{"formula": "epsilon-AuSn2", "case": "Sb_Sn (site 1 of 2), sublattice concentration 1/16", "xc": "GGA-PBEsol", "cell length a [Å]": 6.947, "unit-cell parameter b [Å]": 7.025, "c-axis lattice parameter [Å]": 11.82, "⟨dNN⟩ (dopant site, 4-fold coordination) [Å]": 2.822, "volume change per atom [%]": 0.160}
{"formula": "orthorhombic Mg2Zn3O5", "sg": "Imm2", "case": "V_O^{0} (site 2 of 3), 30-site supercell", "xc": "GGA-PBEsol", "average displacement of first-nearest-neighbor atoms away from the defect site [Å]": -0.102, "largest displacement of a host atom [Å]": 0.257}
{"formula": "monoclinic Y2BNBr2", "sg": "Cm", "case": "2D slab, 1L", "xc": "PBE+D3(BJ)", "remark": "doubtful", "work function [eV]": 4.68}
{"formula": "monoclinic TiSn2Se6", "sg": "C2/m", "case": "2D slab, 2-layer", "xc": "PBE+D3(BJ)", "density of states N(E) averaged over approximately EF ± 0.2 eV [states/eV per atom]": 0.253}